{"compound": "rhombohedral Mo3V2", "space_group": "R-3m", "method": "MS1", "average volume per atom [Å^3/atom]": 14.6}
{"compound": "tetragonal platinum(II) sulfide", "method": "rev-vdW-DF2", "calculated minimum direct band gap [eV]": 0.148, "expt.": "optical gap = 0.8 eV (300 K, direct)"}
{"compound": "trigonal ordered TiS1.25Te0.75", "space_group": "P3m1", "system": "-1.2% uniaxial deformation along [11-20]", "method": "MS1", "density of states within about 0.4 eV of the Fermi energy [states/eV per atom]": 0.426}
{"compound": "T′-La2CuO4", "space_group": "I4/mmm", "system": "+3% biaxial strain in the (110) plane, other dimensions held", "method": "r2SCAN+D4", "density of states within about 0.2 eV of the Fermi energy [states/eV per atom]": 0.111, "ΔE vs. the undeformed cell [meV/atom]": 25.03, "direction-averaged in-plane stress σ_ip (positive for tension) [GPa]": 8.779}